Calculated properties

Formula	System	Functional	Remark	Result
decomposition of Si3H8* to SiH3SiHSiH3* + H* on Ru/Si-terminated RuSi(110) in the CsCl structure type, preloaded with 12.3 O/nm²	simulation cell of 0.97 nm² in the surface plane	RPBE//rev-vdW-DF2	the surface itself rearranges; the layer rearranges into a lower form than its reference; an adsorbed state may be short-lived; it may split as it lands; the layer has a lower arrangement that the search missed; the barrier may be too high, as the path starts above the reactants' lowest state; counts from the reactant's rearranged layer; the top may be too high, as its layer is in a higher form than the reactant's; the search may have missed a lower arrangement of the layer; may include a further rebuilding of the surface; a lower path, on which other bonds change too, may exist; the reactant is unbound in this method, so this means little	reaction barrier measured from the adsorbed reactant 0.89 eV
the reaction Al(iPr-amd)Cl* → Al(iPr-amd)* + Cl* on Al/Cu-terminated θ-CuAl2(101)	iPr-amd: N,N'-diisopropylacetamidinate	optB88-vdW//rev-vdW-DF2	the same calculation in rev-vdW-DF2 missed its lab check; the top lies below the separated reactants or products	reaction barrier measured from the adsorbed reactant 0.29 eV
CHCHCCHC* fragmentation step giving CHCCHC* + CH* on an Rh(100) slab	-	rev-vdW-DF2	this method missed its lab check	reaction barrier measured from the adsorbed reactant 0.96 eV
Ir(100): cyclo[CH2CH2CH2CH2CHCH]* → cyclo[CH2CH2CH2CHCHCH]* + H*	-	r2SCAN+rVV10//rev-vdW-DF2	the same calculation in rev-vdW-DF2 missed its lab check	reaction barrier measured from the adsorbed reactant 0.20 eV; energy of the activated complex relative to the reactant in the gas phase -1.90 eV
surface reaction Si2Cl6(ads) → 2 SiCl3(ads) on Co/Si-terminated CoSi(100) with 3.4 PF3 per nm² coadsorbed	simulation cell of 1.17 nm² in the surface plane	rev-vdW-DF2	this method missed its lab check on clean surfaces' barriers; the barrier may be far too high, as the path may not begin at the reactant's lowest pose; further bonds break past the saddle	reaction barrier measured from the adsorbed reactant 1.87 eV; energy of the activated complex relative to the reactant in the gas phase 0.82 eV; ΔEa,app (covered − clean), with gas-phase reference states 2.32 eV
SiH3OC(CH3)(CHC(CH3)(O))* → acac* + SiH3* step on NiSi(010) (Ni/Si termination, axes b < a < c)	acac: acetylacetonate	rev-vdW-DF2	this method missed its lab check; a lower, chelated state may have been missed	reaction barrier measured from the adsorbed reactant 0.70 eV
the reaction Mo(PF3)5* → Mo(PF3)4* + PF3* on Mo/Si-terminated tetragonal MoSi2(110)	-	r2SCAN+rVV10//rev-vdW-DF2	the same calculation in rev-vdW-DF2 missed its lab check; only an estimate, as no saddle converged	reaction barrier measured from the adsorbed reactant 0.22 eV
the reaction Al(C2H5)F* → AlF* + C2H5* on Al-terminated NiAl(100)	-	r2SCAN+rVV10//rev-vdW-DF2	the same calculation in rev-vdW-DF2 missed its lab check	reaction barrier measured from the adsorbed reactant 0.58 eV
CH3OH* → CH2OH* + H* on Ru(0001) at a MeCp precoverage of 1.9 nm⁻²	simulation cell of 1.59 nm² in the surface plane	r2SCAN+rVV10//rev-vdW-DF2	the same calculation in rev-vdW-DF2 missed its lab check on clean surfaces' barriers	reaction barrier measured from the adsorbed reactant 0.62 eV; reverse activation barrier from the separately adsorbed products 1.08 eV
CH3CH2C* → CH3CHC* + H* on the Si-terminated Mo5Si3(110) surface	-	r2SCAN+rVV10//rev-vdW-DF2	the same calculation in rev-vdW-DF2 missed its lab check	reaction barrier measured from the adsorbed reactant 0.43 eV
CH3OH* → CH3O* + H* on ethylbenzene-precovered Mo(321) (1.2 molecules/nm²)	1.67 nm² cell, PhEt: ethylbenzene	RPBE//rev-vdW-DF2	-	reaction barrier measured from the adsorbed reactant 0.31 eV; reverse activation barrier from the separately adsorbed products 2.09 eV
H2O* → OH* + H* on Al/Cu-terminated η2-CuAl(001) (axes b < c < a)	-	rev-vdW-DF2	this method missed its lab check	reaction barrier measured from the adsorbed reactant 0.42 eV; energy of the activated complex relative to the reactant in the gas phase -0.34 eV
CH3NH* → CH3* + NH* on D0₂₃ ZrAl3(110) (Al-terminated)	-	RPBE//rev-vdW-DF2	-	reaction barrier measured from the adsorbed reactant 2.16 eV
the reaction SiIN(CH3)2* → N(CH3)2* + SiI* on Si/Ti-terminated Ti5Si3(0001)	-	r2SCAN+rVV10//rev-vdW-DF2	the same calculation in rev-vdW-DF2 missed its lab check; run without spin, with rev-vdW-DF2's change with spin added; the program warned about an electronic state	reaction barrier measured from the adsorbed reactant 1.26 eV
AlClF2(a) → AlClF(a) + F(a) on RuAl(110)-Al/Ru	-	rev-vdW-DF2	this method missed its lab check; the top lies below the separated reactants or products	reaction barrier measured from the adsorbed reactant 0.51 eV; energy of the activated complex relative to the reactant in the gas phase -1.51 eV
SiF3N(CH3)2* → N(CH3)2* + SiF3* on the Si-terminated ZrSi2(021) surface (c < a < b)	-	rev-vdW-DF2	this method missed its lab check; DFT didn't follow the whole path	reaction barrier measured from the adsorbed reactant 0.49 eV; energy of the activated complex relative to the reactant in the gas phase -0.01 eV
reaction Hf(N(CH3)2)4(NH3)* → Hf(N(CH3)2)4(NH2)* + H* on Hf/N-terminated HfN(100)	-	RPBE//rev-vdW-DF2	further bonds break past the saddle	reaction barrier measured from the adsorbed reactant 1.66 eV
MoF6* dissociation into MoF5* and F* on Si-terminated Mo3Si(110) with 14.8 preadsorbed H atoms per nm²	simulation cell of 1.35 nm² in the surface plane	RPBE//rev-vdW-DF2	-	reaction barrier measured from the adsorbed reactant 0.20 eV
the reaction HCOO* → HCO* + O* on Pt(111)	-	rev-vdW-DF2	this method missed its lab check	reaction barrier measured from the adsorbed reactant 1.56 eV
AlH3Cl* → AlH2Cl* + H* on the Al-terminated Ni2Al3(10-11) surface	-	optB88-vdW//rev-vdW-DF2	the same calculation in rev-vdW-DF2 missed its lab check	reaction barrier measured from the adsorbed reactant 0.38 eV
elementary step AlI3* → AlI2* + I* on CoAl(110) (Al/Co termination) precovered with 3.3 I nm⁻²	simulation cell of 0.91 nm² in the surface plane	RPBE//rev-vdW-DF2	-	reaction barrier measured from the adsorbed reactant 0.24 eV; energy of the activated complex relative to the reactant in the gas phase -0.67 eV; ΔEa,app (covered − clean), with gas-phase reference states 1.31 eV
the reaction Pt(CH3)2(CO)2* → Pt(CH3)(CO)2* + CH3* on Si-terminated PtSi(011) (axes b < a < c) precovered with 3.8 CH3 per nm²	1.58 nm² cell	r2SCAN+rVV10//rev-vdW-DF2	the same calculation in rev-vdW-DF2 missed its lab check on clean surfaces' barriers	reaction barrier measured from the adsorbed reactant 0.30 eV; energy of the activated complex relative to the reactant in the gas phase -1.24 eV; ΔEa,app (covered − clean), with gas-phase reference states 0.14 eV